DFT results

Formula & Space group & Method & ΔH$_{f}$ [eV/atom] \\
\hline
Pt$_{2}$Ba$_{3}$Sb$_{4}$ & C2/m & r²SCAN+rVV10 & -1.0 \\
CrAlCe$_{3}$S$_{7}$ & P6$_{3}$ & r²SCAN & -2.0 \\
InNiLa & C2/m & r²SCAN & -0.5 \\
SrThF6 & Fm-3m & r²SCAN & -4.3 \\
Al$_{3}$Ti$_{2}$Hf$_{2}$ & P6/mmm & r²SCAN & -0.5 \\
Rh$_{6}$WV & P4/mmm & r²SCAN & -0.3 \\
FeAs$_{3}$O$_{9}$ & Cc & r²SCAN+U & -1.4 \\
PtNiCa$_{2}$N & P4/mmm & r²SCAN & -0.8 \\
Na6Au2O & Fm-3m & r²SCAN & -0.6 \\
Co$_{2}$YSiC & Cmcm & r²SCAN & -0.6 \\
C$_{18}$H$_{16}$N$_{2}$ & P2$_{1}$/c & r²SCAN+rVV10 & 0.0 \\
Ga$_{5}$As$_{3}$Te$_{3}$ & Pmm2 & r²SCAN+rVV10 & -0.4 \\